According to HSE06 hybrid DFT, B_C-Al_Si in beta-SiC (3C polytype, charge -1, spin 1/2, about C3v symmetry, nucleus: Si with 4 C at 1.87 to 1.89 Å, 4.66 Å from the atom with the most spin, mean of 3 alike) (remark: the isotropic part lacks core polarization) has a principal ²⁹Si hyperfine value (smallest in size) of -3.73 MHz, a principal ²⁹Si hyperfine value (middle in size) of -3.97 MHz and a principal ²⁹Si hyperfine value (largest in size) of -7.34 MHz.